Simulation summary

[r2SCAN meta-GGA] α-quartz SiO2(0001), geminal silanol density 9.7 nm⁻², OH-to-Cl conversion 6.3 nm⁻², recoil ejection of SiCl2 from the surface, kick along the outward normal to the group SiCl2 as a whole, which has 2 Si-O bonds to the surface and whose Si lies 3.86 Å below the highest atom, 1.44 nm² cell at 0 K: mean length of its Si-O bonds to the surface before the kick = 1.61 Å, ⟨d(Si-Cl)⟩ within the group before the kick = 2.01 Å, total QTAIM charge of the group prior to recoil = 1.61 e, Bader charge on the kicked Si atom before the kick = 3.09 e, average Bader charge on the bonded O neighbours prior to recoil = -1.62 e